Calculated properties

Compound & Space group & Case & Theory & Specific surface energy [J m⁻²] \\
\hline
BeHg$_7$Se$_8$ & F$\bar{4}$3m, no. 216 & (100) surface & r²SCAN+rVV10 & 0.21 \\